DFT results

Compound & Case & Theory & Remark & Franck–Condon level for the +1 → +2 charge change, measured up from the VBM of monolayer MoS$_{2}$ [eV] & Franck-Condon relaxation energy in charge state +2 after the vertical transition from +1 [eV] & ΔQ between the relaxed geometries of charge states +2 and +1 [amu^½ Å] \\
\hline
O vacancy near the interface of amorphous Al$_{2}$O$_{3}$ on monolayer MoS$_{2}$ & 6.3 Å into the amorphous Al2O3 from interface 2, at a site bonded to 3 Al & HSE06+D3(BJ) & one site in one model; one charge is only metastable; includes a wider rearrangement of the stack; not converged with the cell's size; an unsure charge correction; a lower structure may be missing; this method missed its lab check; includes rebonding & 0.11 & 4.56 & 12.6 \\